Calculated properties

When CsMoO3F (Cm, no. 8) is calculated with r²SCAN, the density is 4.82 g/cc, the formation energy with respect to competing phases is 2 meV per atom and the crystal binding energy relative to isolated atoms is 5.06 eV atom⁻¹.

We ran r²SCAN on Pt5Al2B (platinum aluminum boride) (I-42m, no. 121) and found that its density is 15.07 g/cc, its formation energy with respect to competing phases is 71 meV per atom, its crystal binding energy relative to isolated atoms is 5.88 eV atom⁻¹ and its electronic density of states at the Fermi level N(EF) is 0.41 per eV per atom.

We ran r²SCAN on potassium tetrachloroborate (Pnma, no. 62) and found that its density is 2.10 g/cc, its formation energy with respect to competing phases is -39 meV per atom and its crystal binding energy relative to isolated atoms is 3.57 eV atom⁻¹.

When the Th-Pa-Co-Sn compound ThPa3Co4Sn4 (P-4m2, no. 115) is calculated with r²SCAN, the density is 10.42 g/cc, the formation energy with respect to competing phases is 9 meV per atom, the crystal binding energy relative to isolated atoms is 5.15 eV atom⁻¹ and the electronic density of states at the Fermi level N(EF) is 0.73 per eV per atom.

When SrMo2N2 (strontium molybdenum nitride) (P-3m1, no. 164) is calculated with GGA-PBEsol, the density is 7.90 g/cc and the electronic density of states at the Fermi level N(EF) is 0.32 per eV per atom.

We ran r2SCAN+rVV10 on Ba2Ge5Si (Amm2) and found that its density is 5.50 g/cc, its formation energy with respect to competing phases is 103 meV per atom, its crystal binding energy relative to isolated atoms is 4.08 eV atom⁻¹ and its electronic density of states at the Fermi level N(EF) is 0.31 per eV per atom.

We ran GGA-PBEsol on ScMg6AlB4 (scandium magnesium aluminum boride) (P-6m2, no. 187) and found that its density is 2.34 g/cc and its electronic density of states at the Fermi level N(EF) is 0.32 per eV per atom.

We ran r²SCAN on the Sr-Rh-Au compound Sr2RhAu (Fm-3m, no. 225) and found that its density is 7.78 g/cc, its formation energy with respect to competing phases is 128 meV per atom, its crystal binding energy relative to isolated atoms is 3.52 eV atom⁻¹ and its electronic density of states at the Fermi level N(EF) is 0.31 per eV per atom.